ZnLaAsSe (R-3m), absolute temperature 300 K; r²SCAN+rVV10; median free path (heat carriers) 30 nm; median speed (heat carriers) 1.7 km/s; median lifetime (heat carriers) 14 ps
Zn₂HgMgSe₄ (I-42m), absolute temperature 300 K; r²SCAN+rVV10; median free path (heat carriers) 20 nm; median speed (heat carriers) 1.6 km/s; median lifetime (heat carriers) 13 ps
InAgGeSe₄ (I-4), absolute temperature 600 K; r²SCAN+rVV10; median free path (heat carriers) 23 nm; median speed (heat carriers) 1.5 km/s; median lifetime (heat carriers) 13 ps
IrIn3 (Pnma), at 300 K; r²SCAN; median free path (heat carriers) 26 nm; median speed (heat carriers) 1.9 km/s; median lifetime (heat carriers) 12 ps
double perovskite ScBa₂SbO₆, absolute temperature 300 K; r²SCAN; median free path (heat carriers) 64 nm; median speed (heat carriers) 3.3 km/s; median lifetime (heat carriers) 15 ps
Yb₂TbPrS₆ (P2₁/m), absolute temperature 300 K; r²SCAN+rVV10; median free path (heat carriers) 51 nm; median speed (heat carriers) 2.1 km/s; median lifetime (heat carriers) 20 ps
Mn₃Zn₂O₈ (C2/m), absolute temperature 600 K; r²SCAN+U; median free path (heat carriers) 31 nm; median speed (heat carriers) 4.1 km/s; median lifetime (heat carriers) 6.6 ps
8H perovskite Ru₃Ba₄NaO₁₂, absolute temperature 300 K; r²SCAN; median free path (heat carriers) 30 nm; median speed (heat carriers) 2.5 km/s; median lifetime (heat carriers) 8.7 ps
GaBaSb (P3m1), absolute temperature 600 K; r²SCAN+rVV10; median free path (heat carriers) 10 nm; median speed (heat carriers) 2.0 km/s; median lifetime (heat carriers) 4.6 ps
iron oxyfluoride (P4₂/m), absolute temperature 300 K; r²SCAN+U; median free path (heat carriers) 15 nm; median speed (heat carriers) 3.4 km/s; median lifetime (heat carriers) 3.9 ps
tantalum pentoxide (Cmcm), absolute temperature 600 K; r²SCAN; median free path (heat carriers) 13 nm; median speed (heat carriers) 2.6 km/s; median lifetime (heat carriers) 5.1 ps
gallium(II) sulfide (R-3m), absolute temperature 600 K; r²SCAN+rVV10; median free path (heat carriers) 44 nm; median speed (heat carriers) 2.5 km/s; median lifetime (heat carriers) 14 ps
NdCsS₂ (P6₃/mmc), absolute temperature 300 K; r²SCAN+rVV10; median free path (heat carriers) 23 nm; median speed (heat carriers) 2.0 km/s; median lifetime (heat carriers) 14 ps
ZnGeAsP (R3m), absolute temperature 600 K; r²SCAN; median free path (heat carriers) 69 nm; median speed (heat carriers) 2.5 km/s; median lifetime (heat carriers) 28 ps
olivine Mn₂GeS₄, absolute temperature 300 K; r²SCAN; median free path (heat carriers) 35 nm; median speed (heat carriers) 2.7 km/s; median lifetime (heat carriers) 11 ps
BaAsSe3 (P21/c), at 600 K; r²SCAN+rVV10; median free path (heat carriers) 13 nm; median speed (heat carriers) 1.5 km/s; median lifetime (heat carriers) 7.0 ps
YCa₂SbO₆ (Pc), absolute temperature 300 K; r²SCAN; median free path (heat carriers) 2.4 nm; median speed (heat carriers) 2.7 km/s; median lifetime (heat carriers) 1.0 ps
Cd₂HgTe₃ (Cmc2₁), absolute temperature 300 K; r²SCAN+rVV10; median free path (heat carriers) 20 nm; median speed (heat carriers) 1.3 km/s; median lifetime (heat carriers) 18 ps
copper niobate (P-1), absolute temperature 600 K; r²SCAN; median free path (heat carriers) 8.1 nm; median speed (heat carriers) 3.0 km/s; median lifetime (heat carriers) 2.9 ps
Sr3Ni2O5 (Immm), at 300 K; r²SCAN+U; median free path (heat carriers) 23 nm; median speed (heat carriers) 3.4 km/s; median lifetime (heat carriers) 6.5 ps
clinopyroxene zinc metasilicate (C2/c), absolute temperature 600 K; r²SCAN; median free path (heat carriers) 2.0 nm; median speed (heat carriers) 3.0 km/s; median lifetime (heat carriers) 0.82 ps
magnesium thioaluminate (Fd-3m), absolute temperature 300 K; r²SCAN; median free path (heat carriers) 70 nm; median speed (heat carriers) 4.1 km/s; median lifetime (heat carriers) 13 ps
β-Ta (P42/mnm), at 600 K; r²SCAN; median free path (heat carriers) 19 nm; median speed (heat carriers) 2.0 km/s; median lifetime (heat carriers) 9.2 ps
HfNaCsO₃ (Cmcm), absolute temperature 600 K; r²SCAN; median free path (heat carriers) 9.0 nm; median speed (heat carriers) 2.2 km/s; median lifetime (heat carriers) 5.0 ps
HfNiCl₆ (P-31c), absolute temperature 300 K; r²SCAN+U+rVV10; median free path (heat carriers) 23 nm; median speed (heat carriers) 1.9 km/s; median lifetime (heat carriers) 11 ps
InAg₂BSe₄ (I-4), absolute temperature 300 K; r²SCAN; median free path (heat carriers) 3.3 nm; median speed (heat carriers) 1.2 km/s; median lifetime (heat carriers) 3.2 ps
Bi₂TmO₄I (P4/mmm), absolute temperature 300 K; r²SCAN; median free path (heat carriers) 18 nm; median speed (heat carriers) 1.9 km/s; median lifetime (heat carriers) 10 ps
CrUO4 (Pbcn), at 300 K; r²SCAN+U; median free path (heat carriers) 67 nm; median speed (heat carriers) 2.5 km/s; median lifetime (heat carriers) 23 ps
potassium dimolybdate (P-1), absolute temperature 300 K; r²SCAN; median free path (heat carriers) 4.6 nm; median speed (heat carriers) 1.9 km/s; median lifetime (heat carriers) 2.3 ps
MgRu2O6 (P-31m), at 300 K; r²SCAN; median free path (heat carriers) 18 nm; median speed (heat carriers) 3.0 km/s; median lifetime (heat carriers) 5.7 ps
FeZnCu₄Ge₂S₈ (Amm2), absolute temperature 600 K; r²SCAN; median free path (heat carriers) 68 nm; median speed (heat carriers) 2.7 km/s; median lifetime (heat carriers) 25 ps
Zn3SeS2 (Cc), at 600 K; r²SCAN; median free path (heat carriers) 92 nm; median speed (heat carriers) 2.6 km/s; median lifetime (heat carriers) 32 ps